Calculated properties

* NbW2Mo in Imm2, (010) surface, 9.1 Å film: PBE work function Φ 4.57 eV
* NiAs-type nickel bismuthide (11-20) surface, 4.1 Å thick film: r²SCAN work function Φ 3.95 eV
* GeSb2Se2Te2 in Cm, nanosheet, 2 layers thick: rVV10 (remark: doubtful) work function Φ 5.92 eV
* TiW in Cmmm, (100) surface, 7.8 Å film: PBE work function Φ 3.65 eV
* AlSb, (110) film, about 8 Å thick, with P for the outermost Sb: PBEsol work function Φ 5.02 eV
* MoSTe in P63mc, sheet, 4 layers: PBE+D3(BJ) (remark: doubtful) work function Φ 3.31 eV
* GeSiTi (001) surface in P2/c, 4.3 Å thick film: PBEsol work function Φ 3.99 eV
* Ag2AlSc (110) surface in Fm-3m, 9.2 Å thick film: PBEsol work function Φ 4.10 eV
* CuPtZr2, (110)-oriented slab, ~9 Å thick, outermost Cu replaced by Li: PBE work function Φ 3.80 eV
* Cu5Pt (100) surface in C2/m, 10.5 Å thick film: PBEsol work function Φ 4.66 eV
* tetragonal cesium superoxide (001) surface, 10.7 Å thick film: PBE work function Φ 3.83 eV
* HgNi2Si, (110)-oriented slab, ≈8-Å-thick layer with the outermost Hg substituted by Zn, indices in the ordered crystal's lattice basis: PBE work function Φ 4.55 eV